Computed values

* Rb2MgMnF6 (Fm-3m): PBEsol+U highest spin magnetic moment among all atomic sites 4.691 Bohr magnetons
* La1 Mn1 O6 Sb1 (P312), (11-20) surface plane, t_film = 5.1 Å: HISS highest spin magnetic moment among all atomic sites 2.586 Bohr magnetons
* Mo1 O4 Zr1 (I41/amd): HSE06 (remark: doubtful) highest spin magnetic moment among all atomic sites 1.454 Bohr magnetons
* wolframite-type MgMoO4, Hf_Mg, 1 of 4 replaced: r2SCAN (remark: doubtful) highest spin magnetic moment among all atomic sites 0.519 Bohr magnetons
* CdNiF4 (Cmmm), (010) surface, 10.4 Å film: r2SCAN+rVV10 highest spin magnetic moment among all atomic sites 1.762 Bohr magnetons
* Bi1 Cl6 Co1 Tl1 (P312): r2SCAN+rVV10 highest spin magnetic moment among all atomic sites 2.660 Bohr magnetons
* Mn1 Ni3 (P63/mmc), (0001) surface plane, t_film = 6.1 Å: r2SCAN highest spin magnetic moment among all atomic sites 3.935 Bohr magnetons
* Co1 F6 Li2 Mg1 (R3): MS0 highest spin magnetic moment among all atomic sites 2.781 Bohr magnetons
* Co1 H1 O2 (R-3m), (11-20) surface plane, t_film = 11.4 Å: r2SCAN highest spin magnetic moment among all atomic sites 2.744 Bohr magnetons
* Mn1 S6 Te2 (C2/m), sheet, 1-layer: rVV10 highest spin magnetic moment among all atomic sites 2.733 Bohr magnetons
* Br1 F2 K3 (Immm), Te_Br, 1 of 5 replaced: PBEsol (remark: doubtful: two programs disagree under PBEsol) highest spin magnetic moment among all atomic sites 0.744 Bohr magnetons
* Bi4Si3O12 (I-43d), Re substituting for Bi, 1 in 8: HSE06 (remark: doubtful: the result may have an error that comes from the set-up or the analysis) highest spin magnetic moment among all atomic sites 1.217 Bohr magnetons
* Np2 Se5 (P42/nmc), (001) surface plane, t_film = 15.5 Å: rVV10 (remark: doubtful: the k-mesh, or the interpolation on it, may be too coarse) highest spin magnetic moment among all atomic sites 3.295 Bohr magnetons
* Cs8In4SeCl19 (I4/mmm): SCAN highest spin magnetic moment among all atomic sites 0.506 Bohr magnetons
* Cl8 Mn3 Na2 (R-3m): TASK highest spin magnetic moment among all atomic sites 4.636 Bohr magnetons
* CuSeO4 (P-1): PBEsol highest spin magnetic moment among all atomic sites 0.615 Bohr magnetons; vs measured: CuSeO4 (Pnma): ordered moment 0.9 μB (for Cu, 7.2 K)
* O3 Sr1 V1 (P21/m): r2SCAN highest spin magnetic moment among all atomic sites 0.808 Bohr magnetons
* Cr3 K1 O8 (P-1): r2SCAN highest spin magnetic moment among all atomic sites 2.382 Bohr magnetons
* Ir2 La1 O6 (P-31m): HSE06 highest spin magnetic moment among all atomic sites 0.869 Bohr magnetons
* TaVRuAl (F-43m): r2SCAN highest spin magnetic moment among all atomic sites 2.322 Bohr magnetons
* Ca2 F8 Rh1 (C2/m), (001) surface plane, t_film = 4.2 Å: r2SCAN+D3(BJ) highest spin magnetic moment among all atomic sites 0.632 Bohr magnetons
* UOS (P4/nmm): AM05+U highest spin magnetic moment among all atomic sites 2.031 Bohr magnetons; vs measured: ordered moment 2 μB (PbFCl type, for U)
* Fe1 La2 Mg1 O6 (R-3): HSE06 (remark: doubtful: the run may have ended in a false, metastable or unconverged electronic or spin state) highest spin magnetic moment among all atomic sites 1.972 Bohr magnetons
* Ag2 Ge1 Mn1 S4 (I-4): AK13 highest spin magnetic moment among all atomic sites 4.435 Bohr magnetons